Q: What does ωB97M-V//r2SCAN+rVV10 give for the reaction OH* + tBuCOOH → O2CtBu* + H2O (tBuCOOH = pivalic acid) on SiOCH, modeled as methylated amorphous SiO2 with 2.8 Si-CH3 and 1.4 OH per nm² (cell footprint 1.45 nm²) (remark: r2SCAN+rVV10 missed its lab check on barriers; one patch of a glass that a learned potential made; the slab may have a lower form)?
A: The Ea from the adsorbed state is 1.01 eV and the transition-state level, with the zero of energy at the separated reactants is 0.09 eV.

Task: estimate the HSE06-D3(BJ)//r2SCAN+rVV10 with a ωB97M-V cluster correction result for the reaction SiH2Br2(g) → SiH2Br* + Br* (dissociative adsorption) at the two atoms of one dimer (bare Si and bare Si) on otherwise hydrogen-covered, 2×1-reconstructed (001) surface of silicon (calculated in a cell of 2.36 square nanometers) (remark: r2SCAN+rVV10 missed its lab check on barriers).
Answer: Ea (from the adsorbed state) 0.06 eV, energy of the activated complex with the isolated reactants taken as zero -0.56 eV, ΔE‡_rev 2.14 eV and largest energy rise from any state to any later state along the reaction coordinate 0.06 eV